compound & case & theory & remark & result \\
\hline
ZB gallium arsenide & N-H pair ($\mathrm{N_{As}}$–$\mathrm{H_{i}}$), total magnetization (μB): 1 for q = 0, 0 for q = -1, metastable minimum for q = -1 & DD-r2SCAN & one charge would lose its carrier to a band; from an extrapolated curve; such barriers missed their lab check, and real ones can be far lower & classical barrier for hole capture at charge state -1 (configuration-coordinate diagram) 0.84 eV \\
gas-phase ligand exchange Sc(Me-amd)Cp2 + AlH3 → ScH(Me-amd)Cp + AlH2Cp & Me-amd: N,N'-dimethylacetamidinate & PBE0-D3(BJ)//ωB97X-D3(BJ) & not checked against measurements & heat of reaction ΔH at 298 K 105.8 kJ mol⁻¹ \\